Calculated properties

According to ωB97X-D3(BJ), gaseous CoHCl⁻ (triplet, anion of: chlorohydridocobalt) has a harmonic wavenumber (mode 1 of 4 in ascending order) of 321 cm-1, a harmonic wavenumber (mode 2 of 4 in ascending order) of 402 cm-1, a harmonic wavenumber (mode 3 of 4 in ascending order) of 403 cm-1 and a harmonic wavenumber (mode 4 of 4 in ascending order) of 1609 cm-1.
When YSi2 (I41/amd) is measured, a = 4.04, c = 13.42 Å (alpha-ThSi2 type). According to DFT (r2SCAN), ThSi2-type YSi2 has a lattice constant a of 3.986 Å and a lattice constant c of 14.486 Å.
According to DFT-PBEsol, the band of the Si-Cl stretch of Cl bonded to Si (one mode per cell) at the reacting site before the step H(g) + Cl* → HCl(g) (at a surface Si atom) on Cl-covered Si(001)-2×1 (2.4 nm² cell) (remark: not checked against measurements) has an infrared intensity (per cell, field normal to the surface) of 11 km/mol.
At the B2GP-PLYP-D3(BJ)//ωB97X-D3(BJ) level, the gas-phase DEA reaction AsF2Br + e⁻ → AsF2⁻ + Br (remark: not checked against measurements) shows a thermochemical threshold energy at 0 K of 1.73 eV.
At the DFT (r2SCAN) level, a Zn atom (bonded to 4 O at 1.92 to 2.15 Å) in low-density amorphous InGaZnO4 (4.75 g/cm³) (undefected host, quenched structure no. 6) (remark: such values missed their lab check; a learned potential made the glass) shows a quadrupole coupling C_Q of ⁶⁷Zn of 26.7 MHz and a field-gradient asymmetry η of 0.75.
At the ωB97M-V//r2SCAN+rVV10 level, H/monolayer MoS2 (freestanding) (coverage of 0.72 nm⁻²) (remark: not checked against measurements) shows an adsorption energy (negative if bound) of -0.81 eV and an adsorption energy (against half a free H2 molecule) of 1.55 eV.
According to scalar-relativistic Hartree-Fock, a neutral Ge atom interacting with a neutral Y atom in vacuum (lowest electronic state found, relative to the separated-atom limit) (remark: not checked against measurements) has an interaction energy (0.7 Å apart) of 609.4 eV, an interaction energy (0.8 Å apart) of 365.8 eV, an interaction energy (0.9 Å apart) of 232.9 eV, an interaction energy (1 Å apart) of 153.6 eV, an interaction energy (1.1 Å apart) of 102.9 eV and an interaction energy (1.2 Å apart) of 69.30 eV.
According to rev-vdW-DF2, the reaction CCHCH2CCCH2CHC* + O* → CCHCH2CCCHCHC* + OH* on Ir(211) (remark: not checked against measurements) has a reaction energy (each species adsorbed separately) of -0.44 eV.
At the optB86b-vdW on r2SCAN geometries level, Co migration by the vacancy mechanism in V2N [P-31m] (on V's site, paired with a vacancy of V) shows a magnetic moment of Co (in the lowest state) of 0.0 μB.
At the DFT (r2SCAN) level, B-doped wurtzite AlN with B on 16.7% of cation sites ((0001) epitaxial film, biaxial strain of +1%, alloy modelled by one Al40B8N48 SQS, spatially uniform P reversal passing through hexagonal BN-like layers) (remark: not checked against measurements) shows a switching barrier of 324.2 meV per formula unit and an energy of the reversed state relative to the start, with the dopants left in place of 1.6 meV per formula unit.
According to PBEsol ΔSCF on r2SCAN+rVV10 geometries, a Hf atom (in Cl3Hf; bonded to 3 Cl, and to 2 O of the surface) of the adsorbed product of the step O-H* + HfCl4 → O-HfCl3* + HCl on silanol-terminated α-quartz SiO2(0001) slab (geminal SiOH: 9.7 nm⁻²) (surface coverage 0.70 nm⁻²) (remark: its lab check passed, but had no case like this; its calibration, in a metal, may not carry over; the product may have lower forms; less sure for a transition metal in a compound) has a core-level Hf 4f7/2 binding energy (from the vacuum level of the adsorbate-free surface, calibrated to one measured line) of 22.70 eV.
At the scalar-relativistic CCSD(T) level, a neutral Mg atom interacting with a neutral Mn atom in vacuum (lowest-energy state found, classical scattering from the repulsive branch, as a function of c.m. collision energy) (remark: not checked against measurements; less sure, as one determinant describes the pair poorly) shows a momentum-transfer cross section (at 100 eV) of 2.96 Å², a momentum-transfer cross section (at 300 eV) of 1.65 Å², a momentum-transfer cross section (at 1000 eV) of 0.744 Å² and a momentum-transfer cross section (at 3000 eV) of 0.340 Å².
According to ωB97M-V//ωB97X-D3(BJ), dissociative electron attachment to gas-phase CrO2F yielding F⁻ and CrO2 (remark: not checked against measurements; the double hybrid and the other functionals disagree) has a thermochemical threshold energy at 0 K of 1.45 eV.
At the r2SCAN + Boltzmann transport with a constant mean free path level, L12 YIn3 (at the r2SCAN equilibrium geometry) (remark: this method missed its lab check) shows an ordinary weak-field Hall coefficient at 295 K (negative if electron-like) of -0.974 ×10⁻¹⁰ m³/C.
At the PBEsol (partly with r2SCAN force constants) + T-matrix and Boltzmann transport level, In-site Ca in InAs (charge state -1, free-carrier scattering neglected) (remark: the same calculation in r2SCAN missed its lab check on dopants that give free carriers; the defect's scattering is probably a little low; the host's gap nearly or wholly closes in this functional) shows a lattice thermal conductivity at 300 K (1e17 defects/cm³) of 20.7 W/(m K), a lattice thermal conductivity at 300 K (1e18 defects/cm³) of 20.1 W/(m K), a lattice thermal conductivity at 300 K (1e19 defects/cm³) of 16.4 W/(m K), a lattice thermal conductivity at 300 K (1e20 defects/cm³) of 9.56 W/(m K) and a lattice thermal conductivity at 300 K (1e21 defects/cm³) of 4.28 W/(m K).
According to r2SCAN+rVV10, lone Sb atom on a substrate-free pristine 1T-ZrS2 single layer (remark: not checked against measurements) has a barrier to pass through the sheet from where it lands of 2.90 eV.